r2SCAN gives a (0 0 1)-oriented surface of GeSi2O6 (C2) an ionization potential of 8.8 eV. HSE06 predicts that ZrTiRu2Ir2Al2 (P-4m2) has a calculated band gap of 0.8 eV. r2SCAN gives Pd2H3 (Fdd2) a net magnetization of 0.0 μB/atom. r2SCAN gives TaRe2B (I-4) a mean atomic volume of 13 Å^3/atom. r2SCAN gives a (2 0 -3)-oriented surface of Li2Ni19Si6O32 (C2/m) (remark: may be polar) a surface energy γ of 1.6 J/m2. HSE06 predicts that Ag2CuAsS4 (I-4) has a calculated minimum direct band gap of 1.55 eV, a calculated band gap including spin-orbit coupling of 1.53 eV, a ρ of 4.69 g cm⁻³ and a decomposition energy ΔEd (compound minus competing phases) of 8 meV/atom. ensemble Monte Carlo (on r2SCAN's valleys corrected by HSE06) predicts that InAl3P4 (Pmn21) (bands: hse06, direction: fastest, kelvin: 300, field: 100, length: 50) has a MC-simulated electron mobility μn along the applied field of 440 cm² V⁻¹ s⁻¹. r2SCAN predicts that Cu2CdTiS4 (Pc) has a K0 of 77 GPa. r2SCAN gives ZnAlAsS (R3m) a shear modulus μ of 40 GPa and a modulus of elasticity in tension of 102 GPa. r2SCAN predicts that BeSnAsP (Cc) has a highest principal lattice thermal conductivity (LTC) at 300 K from an r2SCAN phonon BTE calculation of 29.37 W/m-K. r2SCAN predicts that CaZnSbH (R-3m) has a net magnetization of 0.0 μB/atom. at 0 K, r2SCAN+rVV10 gives BaSr2CaSnSeS4 (P1) a largest linear electro-optic coefficient at constant strain of 37.09 pm/V, a clamped n³r along the optimal direction of 724.8 pm/V and a maximum clamped n³r/ε (ε along the applied field) of 36.61 pm/V. r2SCAN predicts that InSn2SbO8 (C2/m) has a ρ of 6.86 g cm⁻³ and a cohesion energy of 4.64 eV per atom. r2SCAN predicts that CeMnO3 (Pnma) has a largest local moment of 3.48 μ_B, a volume magnetization μ0M of 0.96 T, a magnitude of the spin polarisation P at the Fermi energy of 100 % and an E(lowest non-FM order) − E(FM) of 4 meV per magnetic atom. r2SCAN+rVV10 predicts that LiSi3As3 (C2/m) (temperature: 300) has a highest principal lattice thermal conductivity (LTC) at 300 K from an r2SCAN phonon BTE calculation of 19.47 W/m-K, an isotopically pure average lattice thermal conductivity at 300 K (r2SCAN, BTE) of 9.18 W/m-K, a four-phonon scattering fraction for heat-carrying modes at 300 K from the Boltzmann transport equation with r2SCAN of 19.4 %, a r2SCAN BTE mean free path Λ50 at 50% thermal conductivity accumulation at 300 K of 98.7 nm, a lattice thermal conductivity κa at 300 K from r2SCAN BTE calculations of 2.96 W/m-K and a b-axis lattice thermal conductivity at 300 K from the Boltzmann transport equation with r2SCAN of 19.47 W/m-K. phonons at Γ and the response to a field (r2SCAN) predicts that Ag2ZnTiTe4 (I-42m) (temperature: 600, bands: hse06, carriers: holes, doping: 19) has an εs (AMSET input) of 14.8 and an effective polar optical phonon energy of 17 meV. r2SCAN, without spin-orbit coupling predicts that Sr6YAl(BO3)6 (R-3) has a CBM effective mass of 0.54 m₀. r2SCAN predicts that a (10-10)-oriented surface of Hf2BiS (P63/mmc) has a surface energy γ of 0.9 J/m2. vdW-DF-cx predicts that TiTa3S8 (P2/m) has a mean atomic volume of 19 Å^3/atom. As measured, Mg3Sb2 (P-3m1) has a density of 4.088 g/cm³ (298 K). r2SCAN+rVV10 predicts that Mg3Sb2 (P213) has a ρ of 3.61 g cm⁻³ and a cohesion energy of 2.64 eV per atom. r2SCAN gives LiBa4Ge2ON5 (P-1) an enthalpy of formation of -1.0 eV per atom. r2SCAN gives Au4Be3 (I4/mmm) a room-temperature resistivity of 11 uOhm cm. r2SCAN predicts that Ta3N2 (R-3c) has a shear modulus μ of 138 GPa and a modulus of elasticity in tension of 362 GPa. r2SCAN+rVV10 gives Nb2NiTe6 (C2/m) a ρ of 7.15 g cm⁻³, a decomposition energy ΔEd (compound minus competing phases) of 32 meV/atom, a cohesion energy of 4.14 eV per atom and a total DOS at the Fermi energy of 0.39 per eV per atom. r2SCAN predicts that PbLaBi3Si3O13 (P63) (temperature: 300) has a highest principal lattice thermal conductivity (LTC) at 300 K from an r2SCAN phonon BTE calculation of 1.05 W/m-K, an isotopically pure average lattice thermal conductivity at 300 K (r2SCAN, BTE) of 1.00 W/m-K, a four-phonon scattering fraction for heat-carrying modes at 300 K from the Boltzmann transport equation with r2SCAN of 18.1 %, a r2SCAN BTE mean free path Λ50 at 50% thermal conductivity accumulation at 300 K of 15.5 nm, a lattice thermal conductivity κa at 300 K from r2SCAN BTE calculations of 1.05 W/m-K and a b-axis lattice thermal conductivity at 300 K from the Boltzmann transport equation with r2SCAN of 1.05 W/m-K. HSE06 gives Zn8TeSe7 (F-43m) a calculated band gap of 2.1 eV. Measurements on SiO2 (phase not stated) find a mean surface energy of 0.287 J/m². r2SCAN predicts that the (111) surface of coesite (SiO2) (C2/c) has a surface energy γ of 1.9 J/m2. HSEsol predicts that Cu2Hg3Ga2S2Cl6 (P-1) has an ε_inf of 4.32, a min ω_opt(Γ) of 26 cm-1 and a highest zone-centre phonon wavenumber with the longitudinal-optical (LO) correction of 414 cm-1. a learned potential, quasi-harmonic to first order, on a structure that the potential relaxed and DFT didn't predicts that Li4ICl3 (Pm-3n) has an average linear thermal expansion coefficient at 300 K (machine-learning potential) of 36.3 10⁻⁶/K, a MLIP-predicted mode-averaged Gruneisen parameter at T = 300 K of 1.59, a MLIP-predicted isochoric thermal pressure coefficient at 300 K of 2.95 MPa/K, an αa(300 K) from a machine-learned interatomic potential of 36.3 10⁻⁶/K, a coefficient of thermal expansion in the b direction at 300 K calculated with a machine learning interatomic potential of 36.3 10⁻⁶/K and an αc (300 K, MLIP) of 36.3 10⁻⁶/K. As measured, InBO3 (R-3c) has a band gap of 5.3 eV (calcite type, powder). HSE06 predicts that calcite-type indium orthoborate has a calculated band gap of 4.8 eV. HSE06 predicts that MoZnAs2 (R3m) has a calculated minimum direct band gap of 0.87 eV, a ρ of 7.10 g cm⁻³ and a decomposition energy ΔEd (compound minus competing phases) of 161 meV/atom. r2SCAN predicts that Hg2Cd (Pnnm) has a ρ of 11.80 g cm⁻³, a decomposition energy ΔEd (compound minus competing phases) of 10 meV/atom, a cohesion energy of 0.66 eV per atom and a total DOS at the Fermi energy of 0.26 per eV per atom.